| formula | space group | method | remark | Sn2Ge3Se2Te3–Sn2Ge3Se2S3 mixing energy (Cm endmembers as reference) [meV/atom] |
|---|---|---|---|---|
| Ge3S2Se2Sn2Te | Cm | GGA-PBEsol | doubtful: the cell and its end members may not have kept one structure | 6.892 |